dissociation Al(C2H5)2(acac)* → Al(C2H5)2* + acac* on the Al/Ni-terminated NiAl(110) surface, acac: acetylacetonate | optB88-vdW//rev-vdW-DF2 (remark: the same calculation in rev-vdW-DF2 missed its lab check; DFT didn't follow the whole path) | ETS − EIS, with the adsorbed reactant as initial state 1.16 eV | transition-state energy relative to the gas-phase reactant 0.02 eV
adsorbate-free Co(0001), C atom (in C2H5S; bonded to 3 H and C) of the adsorbed product of the step EtSH → SEt* + H* (EtSH dissociates at a bond to H), coverage 1.19 per nm² | r2SCAN ΔSCF on r2SCAN+rVV10 geometries (remark: not checked against measurements; the product may have lower forms; the hole is probably overscreened in this small cell) | core-level C 1s binding-energy shift (relative to C bonded to 3 H and C in gaseous EtSH, after adding the adsorbate-free surface's work function) -0.96 eV | final-state (screening) part of the C 1s shift (relative to C bonded to 3 H and C in gaseous EtSH, after adding the adsorbate-free surface's work function) -2.11 eV
monoclinic zirconia in P21/c, F_i-H_i complex, charge +1, spin 1/2, about C1 symmetry, nucleus: Zr with 7 O at 2.07 to 2.24 Å, 2.19 Å from the atom with the most spin | PBEsol on HSE06 geometries (remark: the isotropic part lacks core polarization) | ⁹¹Zr anisotropic hyperfine coupling constant b (A∥ = a + 2b) 0.52 MHz
the reaction CHC* → CH* + C* on Ru(0001) precovered with 3.9 CN per nm², 1.02 nm² cell | harmonic transition-state theory on r2SCAN+rVV10//rev-vdW-DF2 (remark: the same calculation in rev-vdW-DF2 missed its lab check on clean surfaces' barriers) | base-10 logarithm of the forward reaction rate constant in s⁻¹ at 200 °C 1.8 | base-10 logarithm of the forward reaction rate constant in s⁻¹ at 300 °C 3.7 | base-10 logarithm of the forward reaction rate constant in s⁻¹ at 400 °C 5.1 | log₁₀(k_−1/s⁻¹), reverse step, per site with θ = 1 for each reacting adsorbate, T = 300 °C 2.0
gaseous NH2OH, name: hydroxylamine | r2SCAN-D4//ωB97X-D3(BJ) (remark: not checked against measurements; the ion is at best metastable) | electron affinity (adiabatic, anion in loosely held pieces) 0.06 eV | VDE (fragmented anion, loosely held together) 2.47 eV
gas-phase dissociation AlH(tBu) → Al(tBu) + H | r2SCAN-D4//ωB97X-D3(BJ) (remark: not checked against measurements) | bond strength (BDE, 0 K) 2.23 eV
a single Ni adatom on Ir(111) | r2SCAN+rVV10 (remark: functionals disagree on its spin) | nearest-neighbour distance to Ir at the preferred adsorption site 2.43 angstrom | perpendicular height over the clean surface's highest atom, in the most favorable site 1.84 angstrom | Bader charge at the most stable site 0.35 e | size of the adatom's Hirshfeld spin moment at its lowest-energy binding site 1.02 Bohr magnetons | energy in the hcp hollow less that in the fcc hollow -0.011 eV
fluorinated (-111) surface of monoclinic HfO2 with 18.3 F atoms per nm², surface F atom (bonded to Hf, and to Al of the adsorbate; 0.1 Å above the adsorbate-free surface's top heavy atom; one of 2 alike) beside reacted AlMe3 (split into CH3Al (on F) and C2H6 (with no bond to the surface)), coverage 0.76 per nm² | r2SCAN on r2SCAN+rVV10 geometries (remark: the surface is metastable, as it has a lower form; other products may be lower) | Bader charge on F in the ground state -0.81 e | q_Bader(F) with the core hole (hole charge included) -0.02 e | range (max − min) of F 1s shifts over like atoms in the initial-state approximation 0.23 eV
aqueous oxidation of the Si-C bond of Si(OH)3-CH3 (a cluster model of a low-k organosilicate) by peracetic acid, 3 further explicit waters, etchant at 1 mol/L, multistep oxidation | PBE0-D3(BJ)/SMD//B3LYP-D4 (remark: this method missed its lab check; the change with temperature is unreliable) | log10 of the Eyring rate constant per bond (s⁻¹) at 80 °C and 1 M etchant -9.1
gas-phase protolysis TiCpCl3 + HCOOH → Ti(HCOO)CpCl2 + HCl | r2SCAN-D4//ωB97X-D3(BJ) (remark: the same calculation in ωB97M-V missed its lab check on activation energies; the saddle lies below the separated products) | activation enthalpy ΔH‡ at 298 K for the singlet pathway from isolated reactants 15.1 kJ/mol
Mo thermal ALD on Mo(110) (precursor: Mo(allyl)Cp(CO)2, reactant: O3), doses: 10 Pa for 2 s then 100 Pa for 10 s, with 5 s purges | a mean-field microkinetic model on RPBE//rev-vdW-DF2 (worse than guessing on published processes) (remark: this model missed its lab check; the precursor already loosens a ligand as it lands; the model has no sink for the precursor's carbon, so any that stays limits growth; saturation is unsure, as dense layers rebuild the surface) | minimum ALD-window substrate temperature (50–400 °C scanned) 325 °C
perovskite BiAlO3, stress-free, space group R3c, pseudocubic axes a ≤ b ≤ c | r2SCAN+rVV10 (remark: not checked against measurements) | mean Al polar displacement along the a axis 0.087 angstrom | site-averaged Al polar displacement δb 0.087 angstrom | mean Al polar displacement along the c axis 0.087 angstrom
second intermediate in the aqueous cleavage of the Si-O bond of Si(NH2)2(OH)-OSiH3 (a cluster model of silicon oxynitride) by water (helped by H3PO4), 3 further explicit waters, etchant at 1 mol/L, associative path; at this point: adduct | ωB97M-V/SMD//B3LYP-D4 | WBI of the Si–O bond to the leaving group 0.70 | IAO partial charge of the central Si 1.86 e | net atomic charge of the leaving O from IAO population analysis -1.02 e
ZrAl in Cmcm, point defect V_Zr | PBEsol + defect scattering theory (remark: not checked against measurements) | Δρ0,avg/c in the dilute limit 42.0 μΩ cm per at.%
amorphous Al2O3 on amorphous InGa3Zn2O8, model's 6 O atoms bonded to two Zn and one Ga in the amorphous InGa3Zn2O8 in a stack | PBEsol on HSE06 geometries (remark: atoms' shifts narrowly missed their lab check; one small model of the interface) | mean initial-state O 1s binding energy shift relative to the average in the amorphous InGa3Zn2O8 interior -0.15 eV | min. initial-state O 1s CLS (vs. a-InGa3Zn2O8 interior average) -0.56 eV | maximum initial-state O 1s core-level shift relative to the mean line inside the amorphous InGa3Zn2O8 0.48 eV
perovskite CaTiO3 with 1 Al for Ti and 1 Nb for Ti in 8 formula units, lowest arrangement found, stress-free, space group P-1, pseudocubic axes a ≤ b ≤ c | GGA-PBEsol (remark: not checked against measurements) | lattice parameter a 3.798 angstrom | lattice parameter b 3.805 angstrom | lattice constant c 3.808 angstrom | unit-cell volume per formula unit (V/Z) 55.01 Å3 | mean metal–anion–metal bridging angle between octahedra 154.4 ° | maximum absolute deviation of the lattice angles α, β, γ from 90° 0.9 °